We ran DFT (r2SCAN) on Ti8InPbSn2 (Imm2) and found that its calculated bandgap is 0.00 eV.
When a (100)-oriented surface of HfTi2N2 (hafnium titanium nitride) (Immm, no. 71) (6.2 Å film) is calculated with hybrid DFT (HSE06), the calculated bandgap is 0.00 eV.
When Pb3Nb2O8 (lead niobium oxide) (R-3m, no. 166) is calculated with hybrid DFT (HSE06), the calculated bandgap is 4.14 eV. In the lab, Pb3Nb2O8 (phase not stated) shows a band gap of 2.72 eV.
When NaPdTl2F6 (sodium palladium thallium fluoride) (I4/mmm, no. 139) is calculated with hybrid DFT (HSE06), the calculated bandgap is 0.00 eV.
When a (11-20)-oriented surface of Co-Ag-Al compound Co2AgAl (P3m1, no. 156) (6.7 Å film) is calculated with hybrid DFT (HSE06), the calculated bandgap is 0.00 eV.
We ran DFT (LDA) on the Nb-V-Ir compound Nb4VIr5 (P4/mmm, no. 123) and found that its calculated bandgap is 0.00 eV.
When Zn3MgS2Te2 (Pmm2, no. 25) is calculated with hybrid DFT (HSE06), the calculated bandgap is 2.13 eV.
When a (001)-oriented slab of Rh-Pd compound Rh4Pd (about 14 Å thick ({110} on the underlying cubic axes), with Co for the outermost Rh) is calculated with hybrid DFT (HSE06), the calculated bandgap is 0.00 eV.
We ran HISS on the Cu2Ge3O8(110) surface (C2/m, no. 12) (9.7 Å film) (remark: not the ground state) and found that its calculated bandgap is 4.33 eV.
When a (001)-oriented surface of La-Ir-In compound LaIrIn2 (Cmcm, no. 63) (12.2 Å film) is calculated with hybrid DFT (HSE06), the calculated bandgap is 0.00 eV.
When the (100) surface of BaVAs2O8 (C2/m) (12.3 Å film) is calculated with vdW-DF2, the calculated bandgap is 0.00 eV.
When a (11-20)-oriented slab of CsReCl6 (cesium rhenium chloride) (about 14 Å thick (on the ordered crystal's own axes), with F for the outermost Cl) is calculated with hybrid DFT (HSE06), the calculated bandgap is 0.92 eV.
We ran hybrid DFT (HSE06) on the (10-10) surface of CdSnS2 (P63mc) (14.1 Å film) (remark: doubtful: the cells may differ in a second way, such as a distortion that only some of them made, so their differences needn't come from the stated change) and found that its calculated bandgap is 1.75 eV.
When the Mg-Y-Cu-Au compound Mg3Y2CuAu (Amm2, no. 38) is calculated with HISS+SOC, the calculated bandgap is 0.00 eV.
When LaAuAgGe2 (I-4m2) is calculated with hybrid DFT (HSE06), the calculated bandgap is 0.00 eV.
We ran hybrid DFT (HSE06) on Pb2CuO2F2 (Fmmm) and found that its calculated bandgap is 0.00 eV.
When ordered Mo0.375W0.625N (C2/m, no. 12) is calculated with hybrid DFT (HSE06), the calculated bandgap is 0.00 eV.
When a (11-20)-oriented surface of K-Li-Ac-Bi compound KLi2AcBi2 (P-3m1, no. 164) (4.9 Å film) is calculated with DFT (PBEsol), the calculated bandgap is 0.78 eV.
We ran rVV10 on Ti2MnSe3S3 (Cm) and found that its calculated bandgap is 0.00 eV.
When In5P4As (I-4) is calculated with HLE16, the calculated bandgap is 0.95 eV.
We ran hybrid DFT (HSE06) on the (100) surface of Rh2CoSb (I4/mmm) (3.9 Å film) and found that its calculated bandgap is 0.00 eV.
We ran DFT (r2SCAN) on a (10-10)-oriented surface of U-Au compound UAu2 (P6/mmm, no. 191) (12.4 Å film) (remark: not the ground state) and found that its calculated bandgap is 0.00 eV.
When NaCoNi2O6 (C2/m) is calculated with HSE12s, the calculated bandgap is 3.49 eV.
We ran HSE12s on the (101) surface of Ti4VGe3 (I4/mcm) (4.4 Å film) and found that its calculated bandgap is 0.00 eV.
When a (0001)-oriented slab of Ru-Co compound Ru4Co (about 11 Å thick ({111} on the underlying cubic axes)) is calculated with PBEsol+DMFT, the calculated bandgap is 0.00 eV.
When the PtCaSiGe2(100) surface (I4mm, no. 107) (13.1 Å film) is calculated with DFT (PBEsol), the calculated bandgap is 0.00 eV.
When a (100)-oriented surface of Rh-Al compound Rh7Al3 (C2/m, no. 12) (12.8 Å film) is calculated with DFT (r2SCAN), the calculated bandgap is 0.00 eV.
When Mo3W (Fm-3m) is calculated with DFT (PBEsol), the calculated bandgap is 0.00 eV.
We ran hybrid DFT (HSE06) on a (0001)-oriented surface of Ir-Al compound IrAl3 (P63/mmc, no. 194) (11.6 Å film) and found that its calculated bandgap is 0.00 eV.
We ran hybrid DFT (HSE06) on the MnAsSe(001) surface (P21/c, no. 14) (5.3 Å film) and found that its calculated bandgap is 0.00 eV.
When a (110)-oriented surface of Fe-Co-Al compound FeCoAl2 (Fm-3m, no. 225) (4.0 Å film) is calculated with HISS, the calculated bandgap is 0.00 eV.
We ran hybrid DFT (HSE06) on a (110)-oriented surface of Ba3Zn4Ge2 (barium zinc germanide) (C2/m, no. 12) (16.5 Å film) and found that its calculated bandgap is 0.00 eV.